Calculated properties

compound; symmetry; system; theory; remark; formation energy from the elements [eV atom⁻¹]
PbGe5; I-4m2, No. 119; -; GGA-PBE; doubtful: it includes the strain energy of another functional's geometry; 0.13
Be4TeS7; F-43m, No. 216; -; r²SCAN; -; -0.52
CoPdPt2Ni4; Pmmm; -; LDA; -; -0.04
epsilon-LiV2O5; -; -; r2SCAN+rVV10; doubtful: it includes the strain energy of another functional's geometry; -2.57
Cs4GaVCl12; R-3m, No. 166; -; GGA-PBEsol; -; -1.56
Ga4PSb3; Amm2, No. 38; -; GGA-PBE; -; -0.17
Ga2TeSe; P-3m1; P-3m1 order with 15% unlike pairs; vdW-DF-C09; doubtful: it includes the strain energy of another functional's geometry; -0.42
ZrMoC2; R-3m, No. 166; -; PET-OMat-S (machine-learned potential); -; -0.48
Hg6S4SeTe; P3m1, No. 156; -; MS2; doubtful: it includes the strain energy of another functional's geometry; -0.11
ZrMoS4; P-6m2, No. 187; -; rev-vdW-DF2; -; -1.19
Nb3VSe8; P3m1, No. 156; -; PBE+D3(BJ); -; -0.81
GaAlAsSb; C2/m, No. 12; -; LDA; doubtful: it includes the strain energy of another functional's geometry; -0.01